First-principles data

## TiTaN2 (space group I4_1/amd), Au interstitial (Au_i), ordered alloy
RPBE on r2SCAN geometries results
remark: not checked against measurements; it pushes an atom of N off its site
Au defect formation energy (reference: elemental bulk Au): 9.87 eV